Calculated properties

When the boron–boron complex (B_Al–B_Al) in AlN is calculated with r2SCAN, the lowest energy found relative to the nearest-neighbour configuration for defects 4.37 Å apart in charge state 0 is -0.13 eV.
When the vacancy–tin complex (V_O–Sn_Hf) in monoclinic HfO2 (space group No. 14) is calculated with r2SCAN, the lowest energy found relative to the nearest-neighbour configuration for defects 4.87 Å apart in charge state +2 is 0.39 eV and the lowest energy found relative to the nearest-neighbour configuration for defects 4.98 Å apart in charge state +2 is 0.39 eV.
When the germanium–arsenic complex (Ge_Ga–As_N) in GaN is calculated with r2SCAN, the lowest energy found relative to the nearest-neighbour configuration for defects 3.23 Å apart in charge state +1 is 0.31 eV, the lowest energy found relative to the nearest-neighbour configuration for defects 3.73 Å apart in charge state +1 is 0.20 eV, the lowest energy found relative to the nearest-neighbour configuration for defects 3.74 Å apart in charge state +1 is 0.17 eV and the lowest energy found relative to the nearest-neighbour configuration for defects 4.54 Å apart in charge state +1 is 0.13 eV.